Calculated properties

* SrCa2Zn in Immm: r2SCAN meta-GGA avg. Bader vol. (Sr) 27.4 Å^3, avg. Bader vol. (Ca) 27.1 Å^3, avg. Bader vol. (Zn) 63.5 Å^3
* SrPd3Tl2 in P6/mmm: r2SCAN meta-GGA minimum Pd–Tl interatomic distance 2.77 Å, minimum Sr–Tl interatomic distance 3.40 Å